1. OS3Sc8Se4 (R-3m): r2SCAN intensity reflection coefficient at 450 nm 24 %, intensity reflection coefficient at 550 nm 48 %, intensity reflection coefficient at 633 nm 56 %, intensity reflection coefficient at 650 nm 56 %
2. Sc-V-Ni compound Sc2VNi9 (P4/mmm): r2SCAN real part of the dielectric function at 633 nm 8.0, optical dielectric constant (imaginary part, 633 nm) 37